First-principles data

Formula, Symmetry, Case, Functional, Remark, Result, experimental value
O3Te, R-3c, -, GGA-PBE, doubtful, average high-frequency dielectric constant 5.497; directionally averaged long-wavelength refractive index 2.345, -
Al3As2P, P3m1, -, PBE+D3(BJ), -, average high-frequency dielectric constant 8.954, -
3C-AlN, -, -, GGA-PBEsol, -, average high-frequency dielectric constant 4.637; directionally averaged long-wavelength refractive index 2.153; optical birefringence (extraordinary minus ordinary) 0.000, electronic permittivity = 4.2 (zinc blende); AlN (P63mc): refractive index = 2.15 (infrared)
γ-Si3N4, Fd-3m, -, r²SCAN, -, average high-frequency dielectric constant 4.912, Si3N4 (phase not stated): electronic permittivity = 4
AsOsP, Pmn21, at 8 GPa, r²SCAN, doubtful, average high-frequency dielectric constant 16.77; directionally averaged long-wavelength refractive index 4.095, -
CdS2SeZn2, I-4m2, "+2% uniaxial strain along [100], other dimensions held", GGA-PBEsol, doubtful, average high-frequency dielectric constant 6.743; directionally averaged long-wavelength refractive index 2.597, -
AlAsO4, I-4, -3% uniaxial strain along [001], LDA, -, average high-frequency dielectric constant 2.474; directionally averaged long-wavelength refractive index 1.573; optical birefringence (extraordinary minus ordinary) -0.003, "unstrained AlAsO4 (trigonal, P3121): refractive index = 1.596 (at 589.6 nm)"
Ca2H3NO6, P-62m, -, GGA-PBEsol, -, average high-frequency dielectric constant 3.075; directionally averaged long-wavelength refractive index 1.754; optical birefringence (extraordinary minus ordinary) -0.117, -